Computed values

r2SCAN+rVV10 predicts that P63/m Si3N4(11-20) on I-42d AgInS2(101) has a work of separation of 1.53 J/m², a d_min (film–substrate) of 1.78 Å and an interfacial dipole of 1.80 eV.